DFT results

- low quartz (silica), Sn–vacancy complex (Sn_Si–V_O), ground-state structure at each charge state q: HSE06 (remark: not checked against measurements) trace of the relaxation volume tensor for q = -1, E_F at the VBM 11.2 Å^3, relaxation volume for q = -1, E_F at the CBM -5.6 Å^3